Computed values

| compound | case | method | remark | result |
|---|---|---|---|---|
| pristine GaN(10-10) | surface Ga atom (bonded to 3 N, and to O of the adsorbate; 0.1 Å below the adsorbate-free surface's top heavy atom) beside intact adsorbed H2O2, θ = 1.01 nm⁻² | HSE06 ΔSCF on r²SCAN+rVV10 geometries | its lab check passed, but had no case like this; its calibration, in a metal, may not carry over; at best metastable, as a reacted form is lower | core-level Ga 2p3/2 binding energy (from the vacuum level of the adsorbate-free surface, calibrated to one measured line) 1122.04 eV |
| surface-hydroxylated (0001) α-Al2O3 (areal density of bridging OH = 15.3 nm⁻²) | Ga atom (in CH3Ga; bonded to C, and to 3 O of the surface) of the adsorbed product of the step O-H* + O-GaMe2* → (O)2GaMe* + CH4 (earlier: GaMe3 binds at O-H and loses Me as CH4), θ = 0.73 nm⁻² | PBEsol ΔSCF on r²SCAN+rVV10 geometries | its lab check passed, but had no case like this; its calibration, in a metal, may not carry over; the product may have lower forms | core-level Ga 2p3/2 binding energy (from the vacuum level of the adsorbate-free surface, calibrated to one measured line) 1121.07 eV |
| Ta(110) (clean surface) | Ga atom (in C2H5Ga; bonded to C, and to 3 Ta of the surface) of reacted GaEt3 (split into C2H5Ga (on Ta), C2H5 (on Ta), C2H4 (on Ta) and H (on Ta)), θ = 0.81 nm⁻² | r²SCAN ΔSCF on r²SCAN+rVV10 geometries | its lab check passed, but had no case like this; its calibration, in a metal, may not carry over; other products may be lower | core-level Ga 2p3/2 binding energy (from the Fermi level, calibrated to one measured line) 1115.89 eV |
| bare In0.5Ga0.5As(110) | surface Ga atom (bonded to 3 As, and to S of the adsorbate; 0.6 Å below the adsorbate-free surface's top heavy atom) beside intact adsorbed H2S, coverage 0.69 per nm² | PBEsol ΔSCF on r²SCAN+rVV10 geometries | its lab check passed, but had no case like this; the alloy is an ordered stand-in; its calibration, in a metal, may not carry over | core-level Ga 2p3/2 binding energy (from the vacuum level of the adsorbate-free surface, calibrated to one measured line) 1121.71 eV |
| adsorbate-free β-Ga2O3(010) | surface Ga atom (bonded to 3 O, and to N of the adsorbate; level with the adsorbate-free surface's top heavy atom; Ga-O 1.78 to 1.88 Å, Ga-adsorbate N 2.05 Å) beside reacted SiMe2(NMe2)2 (split into C4H12NSi (on Ga and O) and C2H6N (on Ga)), θ = 0.73 nm⁻² | r²SCAN ΔSCF on r²SCAN+rVV10 geometries | its lab check passed, but had no case like this; the surface is metastable, as it has a lower form; its calibration, in a metal, may not carry over; other products may be lower | core-level Ga 2p3/2 binding energy (from the vacuum level of the adsorbate-free surface, calibrated to one measured line) 1122.92 eV |